DFT results

| compound | symmetry | case | theory | remark | result |
|---|---|---|---|---|---|
| Al₃CoNi₂ | P4/mmm, tetragonal | neutral Ni vacancy defect (site 1 of 3), simulation box of 48 atoms | DFT-r2SCAN | - | density of electronic states g(E) within roughly 0.4 eV on either side of the Fermi level 0.416 states/eV per atom; degree of spin polarisation around E_F 9.13 %; max. atomic spin moment m_s 0.751 μB |
| L21 Cu₂GaSc | - | - | DFT-HSE06 | - | density of electronic states g(E) within roughly 0.2 eV on either side of the Fermi level 0.249 states/eV per atom; ⟨v_F⟩ 7.668 10⁵ m/s |
| Cl₈NbW | C2, monoclinic | - | SCAN+rVV10 | - | heat of formation -1.29 eV atom⁻¹ |
| GaPtZr | P6̄2c, hexagonal | Y at the Zr position, sublattice concentration 1/12 | DFT-HSE06 | - | density of electronic states g(E) within roughly 0.4 eV on either side of the Fermi level 0.269 states/eV per atom |
| K2MgGeS4 | C2 | - | WC | doubtful: it includes the strain energy of another functional's geometry | heat of formation -1.10 eV atom⁻¹ |
| AgAlGa₅Sr | P4mm, tetragonal | - | r2SCAN+SOC | doubtful: the cell and its end members may not have kept one structure | mixing enthalpy with respect to P4/mmm SrAgAl₆ and P4/mmm SrAgGa₆ 13.94 meV/atom |
| Al₂Cu₂Pd₃Pt | Fmm2, orthorhombic | - | DFT-r2SCAN | - | bulk modulus B 184 GPa |
| Ge₄ScTi | - | (010) film, slab thickness of about 9 Å, indexed in the ordered cell, Sc atoms nearest the surface replaced with Lu | DFT-r2SCAN | - | electron work function 4.32 eV |
| Au₄GeSb₃ | Pm3̄m, cubic | - | DFT-HSE06 | - | density of electronic states g(E) within roughly 0.4 eV on either side of the Fermi level 0.381 states/eV per atom |
| La₃ScSe₈Sr₃ | R3̄m, rhombohedral | - | r2SCAN+D3(BJ)-ATM | - | density of electronic states g(E) within roughly 0.4 eV on either side of the Fermi level 0.377 states/eV per atom |
| AgBaSb | I4₁md, tetragonal | - | r2SCAN+SOC | doubtful: it includes the strain energy of another functional's geometry | heat of formation -0.89 eV atom⁻¹ |
| monoclinic O₂Zr | P2₁/c, monoclinic | Ni at the Zr position, sublattice concentration 1/8 | RS-DDH | - | calculated energy of the lowest unoccupied state relative to the highest occupied state 2.741 eV |
| Mg₄O₁₂TiZr₃ | P1̄, triclinic | - | DFT-PBEsol | - | cell volume per atom 11.0 A^3/atom |
| CoCrAs2 | Pmn21 | (010) surface, 10.7 Å film | HISS | - | net magnetic moment μ 1.10 μB per atom |
| ordered Sc₀.₅In₀.₅N | Pmc2₁, orthorhombic | Sn at the Sc position, sublattice concentration 1/8 | MACE-MPA-0 (machine-learned potential) | - | substitution energy 3.90 eV |
| V8Al | I4/mmm | (110) surface, 6.3 Å film | DFT-r2SCAN | - | average nearest-neighbour interatomic distance 2.502 Å; geometric slab thickness excluding atomic radii 4.372 Å; shortest interatomic distance 2.478 Å |
| AuBa₂La | P4mm, tetragonal | Cd at the Au position, sublattice concentration 1/8 | DFT-HSE06 | - | substitution energy 0.89 eV |
| Ga₈SSe₂Te₅ | Pm, monoclinic | - | DFT (LDA) | doubtful: it includes the strain energy of another functional's geometry | mixing enthalpy with respect to Pm Ga₈Te₅Se₃ and Pm Ga₈Te₅S₃ 1.767 meV/atom |
| Au₆GeSr | R3̄m, rhombohedral | (112̄0)-oriented surface, thickness t = 6.9 Å | DFT-HSE06 | - | calculated band gap 0.00 eV |
| MgYAu4Zn2 | R-3m | (11-20) surface, 6.7 Å film | MACE-MPA-0 (machine-learned potential) | - | γ_surf 0.80 J/m2 |
| Ba₂PPd₆Si | R3̄m, rhombohedral | neutral interstitial Ba, simulation box of 30 atoms | DFT-HSE06 | - | density of electronic states g(E) within roughly 0.4 eV on either side of the Fermi level 0.326 states/eV per atom |
| Hf3RhCo2 | P4/mmm | (101) surface, 11.9 Å film | DFT-r2SCAN | - | electron work function 3.84 eV |
| As₂BiLa₄Te | P2/m, monoclinic | neutral Bi vacancy defect, 32-atom supercell, referenced to the pure elements | r2SCAN+D3(BJ)-ATM | - | E_form 3.34 eV |
| Co2HfSi2 | I4/mmm | Nb substituting for Si, 1 in 10 | DFT-PBEsol | - | substitution energy 3.81 eV |
| Cu₂NiSc₃ | Cmmm, orthorhombic | - | mBEEF | doubtful: it includes the strain energy of another functional's geometry | heat of formation -0.39 eV atom⁻¹ |
| Al₂AsGa₂N₃ | P1, triclinic | Ge at the As position (next to 1 Al and 3 Ga), sublattice concentration 1/4 | DFT-HSE06 | - | density of electronic states g(E) within roughly 0.4 eV on either side of the Fermi level 0.037 states/eV per atom |
| ordered MoSi₀.₅Ge₁.₅ | Cm, monoclinic | neutral Ge vacancy defect (next to 5 Ge and 5 Mo), 36-atom supercell, referenced to the pure elements | DFT-HSE06 | doubtful: it includes the strain energy of another functional's geometry | E_form 2.62 eV |
| TlCu2InCl6 | R-3 | Pb substituting for In, 1 in 4 | PBE0 | - | calculated largest E_g near the Fermi energy 2.631 eV; net spin magnetisation per cell 1 μB; max. atomic spin moment m_s 0.118 μB |
| Na3Pb2Cl8 | P-1 | - | DFT-r2SCAN | - | mass density 3.444 g cm⁻³; average nearest-neighbour interatomic distance 2.745 Å; cell length a 7.708 Å; b lattice parameter 7.987 Å; lattice constant c 8.031 Å; average distance d_avg from Na to the 6 nearest atoms 2.836 Å |
| AuCu₅Sn₄ | P1, triclinic | neutral H in an interstitial position, simulation box of 30 atoms | DFT-r2SCAN | - | maximum host-atom displacement Δr_max 0.417 Å |
| GaIn₃P₂Sb₂ | R3m, rhombohedral | - | DFT-PBEsol | - | density of electronic states g(E) within roughly 0.4 eV on either side of the Fermi level 0.050 states/eV per atom |
| Ta₄W₃ | I4/mmm, tetragonal | neutral W on the Ta site (next to 9 Ta and 5 W), simulation box of 35 atoms | DFT-r2SCAN | - | density of electronic states g(E) within roughly 0.4 eV on either side of the Fermi level 0.778 states/eV per atom |